Computed values

SnSi4O9 (space group C2); WC (remark: doubtful: it includes the strain energy of another functional's geometry); energy of formation: -2.49 eV/atom
PbSn4SeTe4 (space group I4mm); DFT (r2SCAN); energy of formation: -0.32 eV/atom